Task: estimate the GAM result for C₂HfPb₂V₃ (P3m1).
Answer: calculated energy band gap 0.0 eV

Experiment gives unstrained InS (β, orthorhombic, Pnnm) a band gap of 2.07 eV (indirect).
Q: What does r²SCAN50 give for InS (Pnnm) (uniaxial ε_[001] = +1.5%, ε_⊥ = 0) (remark: doubtful: a control may not isolate what it is meant to, or may not be quite as described)?
A: The calculated energy band gap is 4.9 eV.

Q: What does r2SCAN give for BeMgPb₄S₆ (Cm)?
A: The calculated energy band gap is 1.9 eV.

Q: What does HSE06 give for Ba₇O₂Y₃ (Cmmm)?
A: The calculated energy band gap is 0.0 eV.

Q: What does PBEsol+SOC give for AlMn (Pm3̄m) ((001)-plane biaxial strain: +2.4%, cell clamped out of plane)?
A: The calculated energy band gap is 0.0 eV.

Q: What does TASK give for La2Pt2Pd2P3 (I-4m2)?
A: The calculated energy band gap is 0.0 eV.

Task: estimate the DD-r²SCANH result for CdCs₂O₄Ti (I4̄).
Answer: calculated energy band gap 6.2 eV

Q: What does revM11 give for Au₂Bi₂O₂SSe (P4mm)?
A: The calculated energy band gap is 5.0 eV.